First-principles data

PBEsol run on K2ScSbTe2S2 [P2/m] finished: E_form = -0.99 eV/atom
LDA run on ilmenite-type CaSnO3 (remark: doubtful: it includes the strain energy of another functional's geometry) finished: E_form = -2.69 eV/atom
LDA run on KBaHgSb [F-43m, no. 216] finished: E_form = -0.70 eV/atom
PET-OMat-S (machine-learned potential) run on NiCu2Pt [P4/mmm, no. 123] finished: E_form = -0.07 eV/atom
OFR2 run on Ti3CoIr2Al6 [Cmmm, no. 65] finished: E_form = -0.62 eV/atom
PET-OMat-S (machine-learned potential) run on Sc6Ir3RuTl2 [I4mm, no. 107] finished: E_form = -0.72 eV/atom
r2SCAN run on BeNbOsGa [F-43m, no. 216] finished: E_form = -0.22 eV/atom
mBEEF run on TaRuNiCu [Pmmm, no. 47] finished: E_form = -0.23 eV/atom
HSE06 run on ScTaO4 [Cmc21] finished: E_form = -3.21 eV/atom
HSE06 run on TaMoInC [P-6m2, no. 187] finished: E_form = -0.27 eV/atom
r2SCAN+SOC run on TiIr2Al [I4/mmm, no. 139] finished: E_form = -1.06 eV/atom
r2SCAN+D3(BJ) run on Zn3HgSe4 [Amm2, no. 38] (remark: doubtful: it includes the strain energy of another functional's geometry) finished: E_form = -0.61 eV/atom